- CHCHCC(ads) on Ru(10-15): rev-vdW-DF2 q_Bader(ads) -1.01 e, ΔWF on adsorption, 1.35 nm² per adsorbate -0.22 eV, maximum harmonic vibrational wavenumber of the adsorbate 2998 1/cm
- MoOCp adsorbed on Mo(321): rev-vdW-DF2 q_Bader(ads) -1.84 e, ΔWF on adsorption, 1.11 nm² per adsorbate -0.40 eV, maximum harmonic vibrational wavenumber of the adsorbate 3037 1/cm
- RuCpEt(CO)2 adsorbed on amorphous SiO2 with 4.1 Si-CH3 per nm², not dissociated, surface concentration 0.69E14 cm-2: r2SCAN+rVV10 (remark: one small patch, and a learned potential made the glass) total Bader charge summed over the adsorbate atoms, net of nuclear charge 0.01 e, vacuum level shift ΔE_vac due to adsorption 0.22 eV
- SOCl2 on clean Rh(111), not dissociated, surface concentration 1.01E14 cm-2: r2SCAN+rVV10 (remark: at best metastable, as a reacted form is lower in r2SCAN+rVV10) total Bader charge summed over the adsorbate atoms, net of nuclear charge -0.35 e, ΔΦ 0.29 eV
- SiMe3(NHSiMe3) adsorbed on Ir(111), with a quarter layer of O in fcc hollows (2×2), not dissociated, surface concentration 0.98E14 cm-2: r2SCAN+rVV10 total Bader charge summed over the adsorbate atoms, net of nuclear charge 0.18 e, ΔΦ -0.87 eV
- thiophene adsorbed on bare NiSi(010), in the setting Pnma, whose b is the shortest axis, not dissociated, surface concentration 0.89E14 cm-2: r2SCAN+rVV10 (remark: the thin slab distorts; the surface is metastable, as it has a lower form) total Bader charge summed over the adsorbate atoms, net of nuclear charge -1.41 e, ΔΦ -0.79 eV
- NMe3 adsorbed on bare Cu(111), not dissociated, surface concentration 1.14E14 cm-2: r2SCAN+rVV10 total Bader charge summed over the adsorbate atoms, net of nuclear charge 0.04 e, ΔΦ -1.21 eV
- Cl2 precursor or reactant on a fluorinated monoclinic HfO2(-111) surface with 18.3 fluorine atoms per nm², not dissociated, surface concentration 0.76E14 cm-2: r2SCAN+rVV10 (remark: the surface is metastable, as it has a lower form) total Bader charge summed over the adsorbate atoms, net of nuclear charge 0.03 e, vacuum level shift ΔE_vac due to adsorption -0.17 eV
- CH4 adsorbed on Al/Ni-terminated NiAl(110) precovered with 5.3 CH3 per nm², 0.94 nm² cell: rev-vdW-DF2 q_Bader(ads) -0.02 e, Δφ on adsorption -0.02 eV, maximum harmonic vibrational wavenumber of the adsorbate 3053 1/cm
- BCl3 on (2×1) Si0.5Ge0.5(100) with the dimer dangling bonds saturated by chlorine, one Cl per dimer atom, not dissociated, surface concentration 0.82E14 cm-2: r2SCAN+rVV10 (remark: one random arrangement of the alloy) total Bader charge summed over the adsorbate atoms, net of nuclear charge 0.00 e, vacuum level shift ΔE_vac due to adsorption 0.04 eV
- SiH3(NEt2) adsorbed on bare TiN(100), not dissociated, surface concentration 0.86E14 cm-2: r2SCAN+rVV10 total Bader charge summed over the adsorbate atoms, net of nuclear charge 0.09 e, ΔΦ -0.13 eV
- WBr2 adsorbed on Si-terminated tetragonal WSi2(112): rev-vdW-DF2 q_Bader(ads) -0.53 e, ΔWF on adsorption, 1.24 nm² per adsorbate 0.39 eV, maximum harmonic vibrational wavenumber of the adsorbate 230 1/cm